Calculated properties

Experiment gives Si (Fd-3m) a shear modulus of 64 GPa (300 K), a Young's modulus of 165 GPa (bulk) and a longitudinal speed of sound of 9.05 km/s. Experiment gives Si (diamond cubic, Fd-3m) a Poisson's ratio of 0.28 (300 K, (100) orientation). Experiment gives Si (diamond, Fd-3m) a Knoop hardness of 1150 kgf/mm² (300 K). At the vdW-DF-C09 level, Si-III shows a modulus of rigidity (Hill average) of 59.38 GPa, a polycrystalline Young's modulus (Hill) of 144.4 GPa, a total energy with respect to the Cmcm structure of -4.66 meV per atom, a Poisson's ratio (Voigt–Reuss–Hill average) of 0.216, a Vickers hardness H$_{V}$ from an empirical formula of 8.967 GPa and an isotropic aggregate V$_{P}$ of 8.079 km/s.